{"compound": "vapor-phase GaCl2(NH3) splitting into neutral GaCl2 and NH3 fragments", "method": "B2GP-PLYP-D3(BJ)//ωB97X-D3(BJ)", "remark": "not checked against measurements", "bond dissociation energy at 0 K [eV]": 0.93}
{"compound": "the gas-phase dissociative ionization e⁻ + NbFCl4 → NbFCl3 + Cl⁺ + 2 e⁻", "method": "r2SCAN-D4//ωB97X-D3(BJ)", "remark": "not checked against measurements", "reaction threshold energy from thermochemistry at 0 K [eV]": 16.35}
{"compound": "gas-phase reaction cyclo[C(CH3)(SiCl3)CHCHCHCH] → cyclo[C(CH2)CHCHCHCH] + SiHCl3", "method": "PBE0-D3(BJ)", "remark": "the same calculation in ωB97M-V missed its lab check on main-group barriers", "single-step activation enthalpy at 298 K [kJ mol⁻¹]": 323.2, "activation entropy at 298 K and 1 bar (one step) [J/(mol K)]": -5}
{"compound": "clean W(110) surface", "system": "surface W atom (bonded to 10 W, and to 2 C of the adsorbate; 0.1 Å above the adsorbate-free surface's top heavy atom) beside intact adsorbed hexafluoroacetylacetone (enol), surface coverage 0.88 nm⁻²", "method": "r2SCAN on r2SCAN+rVV10 geometries", "ground-state q_Bader(W) [e]": 0.26, "Bader charge on W in the core-hole state, including the charge of the hole [e]": -0.32}
{"compound": "SiO2 on Si(001), model 2", "system": "Si dangling bond (backed by three Si, a centre of the Pb family) near the interface, 1.2 Å into the Si from interface 2, total charge 0, reaction: Si-H + HF → Si-F + H2", "method": "HISS", "remark": "one path at one site in one model; more than one step, with one saddle converged; not checked against measurements", "forward energy barrier [eV]": 1.76}
{"compound": "Co(CO)3(NO) on p(2×2)-O/Ir(111), 0.25 ML O in fcc hollows", "system": "coverage 0.98 per nm², reacted: split into CoC2NO3 (on Ir) and CO (on Ir and O), 1 Co-C bond opened and 1 Co-O bond formed", "method": "rev-vdW-DF2", "remark": "not checked against measurements; other products may be lower", "reactive adsorption energy relative to the gas-phase molecule (negative = exothermic) [eV]": -2.60}
{"compound": "bilayer PtS2 in antiparallel alignment as it slides from the AbC AcB to the AbC BaC configuration", "system": "compressive normal stress of 1 GPa across the layers, letters run bottom to top, capital letters denote anions", "method": "optB86b-vdW", "remark": "not checked against measurements; sensitive to the choice of valence shells", "activation energy for interlayer sliding [meV per unit cell]": 33.91, "activation energy per unit area for layer sliding [meV Å⁻²]": 3.118, "interlayer shear strength [MPa]": 770}
{"compound": "amorphous In-Ga-Zn-O (In:Ga:Zn = 2:1:2)", "system": "O atom (bonded to 2 In, 1 Ga and 1 Zn; 2.53 Å from the defect) at an O vacancy holding one H (charge +1; as H on metal; the missing O was bonded to 1 In and 2 Ga; nearest metals Ga at 2.1 Å, Ga at 2.4 Å, In at 2.7 Å, Zn at 3.2 Å and Zn at 3.2 Å)", "method": "DFT-r2SCAN", "remark": "not checked against measurements; a learned potential made the glass; without the cell's charged background, about 0.2 eV higher per unit of positive charge; with the core hole its sign may differ", "O 1s XPS binding energy shift (initial-state approximation) referenced to the mean of all O sites in the defect-free film [eV]": -0.08, "initial-state ΔBE(O 1s) vs. the same atom without the defect [eV]": 0.28}
{"compound": "isolated neutral Y–Te diatomic system", "system": "lowest state found, E(AB) − E(A) − E(B)", "method": "scalar-relativistic CCSD(T)", "remark": "not checked against measurements", "potential energy of interaction with the atoms 1.6 Å apart [eV]": 26.63, "potential energy of interaction with the atoms 1.8 Å apart [eV]": 11.03, "potential energy of interaction with the atoms 2 Å apart [eV]": 2.670, "potential energy of interaction with the atoms 2.2 Å apart [eV]": -1.486, "potential energy of interaction with the atoms 2.4 Å apart [eV]": -3.306}
{"compound": "hydroxylated hexagonal La2O3(0001) surface with 10.0 OH/nm²", "system": "reaction O-Hf(NEtMe)3* + H2O → O-Hf(NEtMe)2(OH)* + HNEtMe (co-reactant's ligand exchange; following O-H* + Hf(NEtMe)4 → O-Hf(NEtMe)3* + HNEtMe; the grafted Hf is bonded to one O and one OH of the surface), slab model with a 1.20 nm² lateral cell", "method": "ωB97M-V//r2SCAN+rVV10", "remark": "not checked against measurements", "reactant adsorption energy (negative if bound) [eV]": -0.75, "reaction energy from separated reactants to separated products [eV]": -0.60, "E(adsorbed products) − E(separated reactants), before desorption [eV]": -1.28, "desorption energy of the gas-phase product [eV]": 0.68}
{"compound": "pyridine adsorbed on Si(111), with one H on each top Si atom", "system": "not dissociated, surface concentration 0.87E14 cm-2", "method": "RPA@PBEsol//r2SCAN+rVV10", "remark": "not checked against measurements", "adsorbate binding energy Eb (more negative = stronger binding) [eV]": -0.26}
{"compound": "Nb(100) substrate with a pseudomorphic W coating", "method": "RPBE", "remark": "the same calculation in r2SCAN+rVV10 missed its lab check on wetting", "layer 1 addition energy per atom, relative to the equilibrium bulk metal (negative: wets) [eV]": 0.84, "ΔEf (ML 2) per atom vs. unstrained bulk metal [eV]": 0.11, "ΔEf (ML 3) per atom vs. unstrained bulk metal [eV]": 0.20, "difference in surface energy between the 1 ML-covered and clean substrate, film atoms referenced to the bulk metal [J m⁻²]": 1.22, "binding energy per atom of the first monolayer relative to free atoms (positive = bound) [eV]": 6.81, "energy per film atom to move the first monolayer from on top of the substrate to just below its top layer [eV]": -0.82}
{"compound": "K atom dissolved interstitially in amorphous MgAl2O4", "system": "total charge +1, sample mean over the set of cells", "method": "DFT-r2SCAN", "remark": "not checked against measurements; a learned potential made the glass; a lower path may be missing", "ΔE‡ for 10 Å migration from the lowest-energy site [eV]": 3.66}
{"compound": "tetragonal OSn", "system": "interstitial Cu atom (Cu_{i})", "method": "DFT-HSE06", "remark": "a lower state may be missing; this method missed its lab check", "highest stable charge state [e]": 1, "lowest value of q among the stable charge states [e]": 0.00}
{"compound": "the reaction Al(CH3)3Cl* → Al(CH3)3* + Cl* on Rh(111)", "method": "harmonic transition-state theory on r2SCAN+rVV10//rev-vdW-DF2", "remark": "the same calculation in rev-vdW-DF2 missed its lab check on barriers; an earlier saddle may be higher; the saddle is mainly another motion than the bond's breaking; the slab's lower magnetic state isn't used; further bonds break past the saddle", "log₁₀(k_−1/s⁻¹), reverse step, per site with θ = 1 for each reacting adsorbate, T = 300 °C": -2.7}
{"compound": "hydroxyl-covered wurtzite-type ZnO(0001) bearing 5.6 bridge-bonded OH groups per square nanometer", "system": "C atom (in C2H5S; bonded to 3 H and C) of the adsorbed product of the step OH* + EtSH → SEt* + H2O, surface coverage 0.92 nm⁻²", "method": "r2SCAN on r2SCAN+rVV10 geometries", "remark": "the slab has an unscreened polarization field; the product may have lower forms", "ground-state q_Bader(C) [e]": 0.08, "Bader charge on C in the core-hole state, including the charge of the hole [e]": -1.10, "number of electrons gained by the adsorbate on core-hole formation from Bader analysis, which overestimates the charge transfer": 0.18}